Computed values

Zn₉Sc₂Y [R-3m]
functional: r2SCAN
width of hyperbolic range: 0.00 eV
mean interband ε2 from 800 to 2500 nm: 33

InAu₄MgY₂ [P4/mmm]
functional: r2SCAN
width of hyperbolic range: 0.00 eV
mean interband ε2 from 800 to 2500 nm: 37

YSnGe [Cmcm]
functional: r2SCAN
width of hyperbolic range: 0.00 eV
mean interband ε2 from 800 to 2500 nm: 28

PtGeSi [P2₁/c]
functional: r2SCAN
width of hyperbolic range: 0.00 eV
mean interband ε2 from 800 to 2500 nm: 37

GaIrFe₂ [P4/mmm]
functional: r2SCAN
width of hyperbolic range: 0.00 eV
mean interband ε2 from 800 to 2500 nm: 37

YPtIn4 [Cmcm]
functional: r2SCAN
width of hyperbolic range: 0.00 eV
mean interband ε2 from 800 to 2500 nm: 41

YAgGa3 [I4mm]
functional: r2SCAN
width of hyperbolic range: 0.02 eV
mean interband ε2 from 800 to 2500 nm: 36

SrIr3Cu2 [P6/mmm]
functional: r2SCAN
width of hyperbolic range: 0.00 eV
mean interband ε2 from 800 to 2500 nm: 55

C₆H₈FeN₁₀O₂S₂ [C2/c]
functional: r²SCAN+rVV10
width of hyperbolic range: 0.47 eV
mean interband ε2 from 800 to 2500 nm: 0.16

Ga₅Pt₂Sc₄ [P2/m]
functional: r2SCAN
width of hyperbolic range: 0.00 eV
mean interband ε2 from 800 to 2500 nm: 47

Ag₅NiMg₆ [Immm]
functional: r2SCAN
width of hyperbolic range: 0.00 eV
mean interband ε2 from 800 to 2500 nm: 20

Nb2V3Ge [R-3m]
functional: r2SCAN
width of hyperbolic range: 0.00 eV
mean interband ε2 from 800 to 2500 nm: 50

Sc₄GeC₂As [P-6m2]
functional: r2SCAN
width of hyperbolic range: 0.78 eV
mean interband ε2 from 800 to 2500 nm: 7.3

AlTb₂ [Pnma]
functional: r2SCAN
width of hyperbolic range: 0.00 eV
mean interband ε2 from 800 to 2500 nm: 36

Bi₂In₂Cs [I4/mmm]
functional: r²SCAN+rVV10
width of hyperbolic range: 0.53 eV
mean interband ε2 from 800 to 2500 nm: 4.0

Ni3CoTe8 [C2/m]
functional: r²SCAN+rVV10
width of hyperbolic range: 0.00 eV
mean interband ε2 from 800 to 2500 nm: 36